[r²SCAN] Ba2SrNBi (P2/m), substitutional S impurity at the Bi site, site fraction 1/6: calculated largest spacing between adjacent energy levels near the Fermi level = 0.272 eV, calculated highest occupied to lowest unoccupied eigenvalue gap = 0.000 eV
[PBEsol+DMFT] Co4Ga3Sn (R-3m): largest long-lived d-shell local moment in the paramagnetic state = 0.350 μ_B, largest unscreened (instantaneous) d-shell local moment = 1.383 μ_B